First-principles data

r²SCAN, from the optical spectrum predicts that In5Pb2Te2 (space group P4/nmm) has a Drude plasma frequency of 4.75 eV. r²SCANh predicts that HgGe5Si2SbAs (space group Imm2) has a volume of 24.2 Å³ per atom. r²SCAN predicts that B1 CTh has a ρ_calc of 10.51 g cm⁻³, an energy relative to the most stable decomposition products of -2 meV per atom, a crystal binding energy relative to isolated atoms of 7.19 eV atom⁻¹ and a density of states at the Fermi level of 0.40 per eV per atom. Experimentally, it has a density of 10.67 g/cm³ (cubic, theoretical) and a cohesive energy of 1435 kJ/mol, or 7.436 eV per atom (heats of formation). r²SCAN+U gives CuMg2O3 (space group Immm) (remark: with a line 99% as strong at 355 cm⁻¹) a position of the strongest IR band of 450 cm^-1. HSE predicts that RbTe2O6 (space group Fd-3m) has a calculated VBM–CBM gap of 0.00 eV. r²SCAN gives As3Os (space group Im-3) a ρ_calc of 8.82 g cm⁻³, an energy relative to the most stable decomposition products of 111 meV per atom, a crystal binding energy relative to isolated atoms of 4.28 eV atom⁻¹ and a density of states at the Fermi level of 0.89 per eV per atom. r²SCAN gives ordered Mg0.25Zn0.75Sb (space group P21) a calculated VBM–CBM gap of 0.51 eV. r²SCAN gives Hg3Sb4Sr3 (space group I-43d) a volume of 29.8 Å³ per atom.